The (11-20) face of rhombohedral AsGa<sub>4</sub>P<sub>2</sub>Sb in R3m (t<sub>film</sub> = 10.0 Å) was studied in r2SCAN, where its ionization potential (IP) equals 5.06 eV. An isolated sheet of Hf<sub>2</sub>S<sub>6</sub>Zr was studied in HSE03, where its ionization potential (IP) equals 6.79 eV. Within LDA, the (11-20) face of rhombohedral AlGa<sub>4</sub>N<sub>3</sub>P<sub>2</sub> in R3m (t<sub>film</sub> = 3.4 Å) is found to have an ionization potential (IP) of 5.93 eV. Within HSE06@PBE, a (11-20) slab of CdTe<sub>2</sub>Zn (~9 Å thick ({110} of the parent cubic lattice), outermost Te replaced by Se) is found to have an ionization potential (IP) of 5.82 eV.